Crystal, Case, Theory, Remark, Result
clean (0001) facet of Ru, "reaction [C8H17S]* + HfCl4 → Cl* + [C8H17S]HfCl3 at a full inhibitor layer of 1-octanethiol (bound by OctSH → C8H17S* + ½ H2; 5.7 per nm²), less one molecule per cell,, A = 1.57 nm², P = 10 Pa", transition-state theory on r2SCAN+rVV10, "not checked against measurements; from a constrained structure, not a true saddle; the products lie above the transition state; the reference layer relaxed to a lower form; the top may be a constrained point on the way into the layer; with estimated vibrations", "base-10 logarithm of the per-site net rate in s⁻¹ at 150 °C, assuming no competing reactions -20.3; base-10 logarithm of the per-site net rate in s⁻¹ at 250 °C, assuming no competing reactions -15.1; base-10 logarithm of the per-site net rate in s⁻¹ at 350 °C, assuming no competing reactions -11.6"
clean (111) facet of Cu, "reaction [C3H7O]* + Ru(EtCp)2 → EtCp* + [C3H7O]Ru(EtCp) (Ru(EtCp)2 = bis(ethylcyclopentadienyl)ruthenium) at a full inhibitor layer of isopropanol (bound by iPrOH → C3H7O* + ½ H2; 3.4 per nm²), less one molecule per cell,, A = 1.48 nm², P = 10 Pa", transition-state theory on r2SCAN+rVV10, "not checked against measurements; a lower path may exist; an inhibitor lifts off the surface, over an unknown barrier; from a constrained structure, not a true saddle; the true top may be higher; with estimated vibrations", "base-10 logarithm of the per-site net rate in s⁻¹ at 150 °C, assuming no competing reactions -27.4; base-10 logarithm of the per-site net rate in s⁻¹ at 250 °C, assuming no competing reactions -22.3; base-10 logarithm of the per-site net rate in s⁻¹ at 350 °C, assuming no competing reactions -18.8"
"amorphous SiO2 with 4.1 OH per nm², carrying the product of O-H* + Mo(MeCp)(CO)2(NO) → O-Mo(CO)2(NO)* + MeCpH", "reaction Mo(CO)2(NO)* + H2 → MoH(CO)2(NO)* + H* (with that H on an atom that held the fragment), A = 1.45 nm², P = 10 Pa", transition-state theory on rev-vdW-DF2//r2SCAN+rVV10, "not checked against measurements; one patch of a glass that a learned potential made; the product can fall back, so it assumes a further step that takes 1 s; the slab has a lower form; with estimated vibrations", "base-10 logarithm of the per-site net rate in s⁻¹ at 150 °C, assuming no competing reactions -19.6; base-10 logarithm of the per-site net rate in s⁻¹ at 250 °C, assuming no competing reactions -17.9; base-10 logarithm of the per-site net rate in s⁻¹ at 350 °C, assuming no competing reactions -16.7; base-10 logarithm of the per-site net rate in s⁻¹ at 450 °C, assuming no competing reactions -15.9"
"hydroxylated monoclinic HfO2(-111), with 2.3 terminal OH and 2.3 bridging OH per nm²", "reaction O-H* + MoO2Cl2 → O-MoO2Cl* + HCl at a full inhibitor layer of butanethiol (bound by BuSH + OH* → C4H9S* + H2O; 3.8 per nm²), less one molecule per cell,, 1.31 nm² cell, gas at 10 Pa", transition-state theory on optB88-vdW//r2SCAN+rVV10, "not checked against measurements; from a constrained structure, not a true saddle; with estimated vibrations", "base-10 logarithm of the per-site net rate in s⁻¹ at 250 °C, assuming no competing reactions -0.9; base-10 logarithm of the per-site net rate in s⁻¹ at 400 °C, assuming no competing reactions 2.1; base-10 logarithm of the per-site net rate in s⁻¹ at 550 °C, assuming no competing reactions 2.2"
(2×1)-reconstructed Si(100) with each dimer capped by one NH₂ and one H (NH₂ groups all on the same side of the row), "reaction [C4H9S]* + MoO2Cl2 → Cl* + [C4H9S]MoO2Cl at a full inhibitor layer of butanethiol (bound by BuSH + NH2* → C4H9S* + NH3; 3.4 per nm²), A = 1.18 nm², P = 10 Pa", transition-state theory on rev-vdW-DF2//r2SCAN+rVV10, not checked against measurements; an unconfirmed saddle; with estimated vibrations, "base-10 logarithm of the per-site net rate in s⁻¹ at 250 °C, assuming no competing reactions -11.1; base-10 logarithm of the per-site net rate in s⁻¹ at 400 °C, assuming no competing reactions -9.1; base-10 logarithm of the per-site net rate in s⁻¹ at 550 °C, assuming no competing reactions -7.8"
(2×1) oxygen-covered Mo(110) surface (½ ML in threefold sites), "reaction MoO2Cl2 → MoO2Cl* + Cl* at a full inhibitor layer of (dimethylamino)trimethylsilane (bound by SiMe3(NMe2) → SiC3H9* + C2H6N*; 1.1 per nm²), less one molecule per cell,, A = 1.82 nm², P = 10 Pa", transition-state theory on r2SCAN+rVV10, "not checked against measurements; an unconfirmed saddle; the product can fall back, so it assumes a further step that takes 1 s; with estimated vibrations", "base-10 logarithm of the per-site net rate in s⁻¹ at 250 °C, assuming no competing reactions -1.6; base-10 logarithm of the per-site net rate in s⁻¹ at 400 °C, assuming no competing reactions -1.4; base-10 logarithm of the per-site net rate in s⁻¹ at 550 °C, assuming no competing reactions -1.3"
bare W(110), "reaction C6H18NSi2* → CH2* + C5H16NSi2* at a full inhibitor layer of hexamethyldisilazane (bound by SiMe3(NHSiMe3) → Si2C6H18N* + ½ H2; 2.0 per nm²), 1.48 nm² cell", transition-state theory on r2SCAN+rVV10, "this method missed its lab check on layers' densities and losses; faster ways of decomposing weren't searched; some of the layer's molecules broke further as it was packed; the product can fall back, so it assumes a further step that takes 1 s; the products may lie far above their lowest places; with estimated vibrations", "base-10 logarithm of the per-site net rate in s⁻¹ at 150 °C, assuming no competing reactions 2.7; base-10 logarithm of the per-site net rate in s⁻¹ at 250 °C, assuming no competing reactions 2.1; base-10 logarithm of the per-site net rate in s⁻¹ at 350 °C, assuming no competing reactions 1.6; base-10 logarithm of the per-site net rate in s⁻¹ at 450 °C, assuming no competing reactions 1.3"
amorphous MoO3 with 4.1 OH per nm² (a model of molybdenum's native oxide), "reaction Ru(tmm)(CO)3 → Ru(tmm)(CO)2* + CO (Ru(tmm)(CO)3 = tricarbonyl(trimethylenemethane)ruthenium) at a full inhibitor layer of pyridine (bound by pyridine → C5H4N* + H*; 2.0 per nm²), 1.46 nm² cell, gas at 10 Pa", transition-state theory on r2SCAN+rVV10, not checked against measurements; a structure isn't fully relaxed; its electronic state is in doubt; one patch of a glass that a learned potential made; with estimated vibrations, "base-10 logarithm of the per-site net rate in s⁻¹ at 150 °C, assuming no competing reactions -11.3; base-10 logarithm of the per-site net rate in s⁻¹ at 250 °C, assuming no competing reactions -9.0; base-10 logarithm of the per-site net rate in s⁻¹ at 350 °C, assuming no competing reactions -7.5"